Within r²SCAN+rVV10, anatase TiO<sub>2</sub>:Zn,Ta (1 Zn and 2 Ta at Ti sites, 16-formula-unit cell) (minimum-energy configuration among those examined, no residual stress, sp. gr. P-4m2) (remark: not checked against measurements) is found to have an average bond length at the Ti sites of 1.946 angstrom, a min. Ti bond length of 1.850 angstrom, an ECoN(Ti) of 5.9, a largest deviation of Ti from its ideal lattice site of 0.07 angstrom, an average bond length at the Zn sites of 2.026 angstrom and a min. Zn bond length of 1.985 angstrom. Within r²SCAN+rVV10, wurtzite GaN alloyed with Zn and Ti at 16.7% and 16.7% of the cation sites, respectively ((0001) film, 0% biaxial strain, one Ga<sub>32</sub>Zn<sub>8</sub>Ti<sub>8</sub>N<sub>48</sub> SQS) is found to have a d<sub>mean</sub>(Ti), bond length of 1.924 angstrom. Within r²SCAN+rVV10, anatase TiO<sub>2</sub>:Sc,Sb (1 Sc and 1 Sb at Ti sites, 16-formula-unit cell) (lowest-energy configuration found, zero stress, space group Pm) (remark: not checked against measurements) is found to have an average bond length at the Ti sites of 1.947 angstrom, a min. Ti bond length of 1.853 angstrom, an ECoN(Ti) of 5.9, a largest deviation of Ti from its ideal lattice site of 0.10 angstrom, an average bond length at the Sb sites of 1.964 angstrom and a min. Sb bond length of 1.950 angstrom. anatase TiO2 with 1 Nd for Ti and 1 interstitial H in 16 formula units (lowest arrangement found, stress-free, space group Pm) was studied in r²SCAN+rVV10 (remark: not checked against measurements), where its average bond length at the Ti sites equals 1.939 angstrom, its ECoN(Ti) equals 5.7, its average bond length at the Nd sites equals 2.296 angstrom, its ECoN(Nd) equals 5.9, its average bond length at the H sites equals 0.971 angstrom and its ECoN(H) equals 1.